ScIr3C (Pm-3m): theory against experiment

Lattice constant a: calculated: r2SCAN meta-GGA 4.12 Å | lab: 3.994 Å (filled Cu3Au type, slightly carbon-deficient ScIr3C1-x, in equilibrium with ScIr2 and C)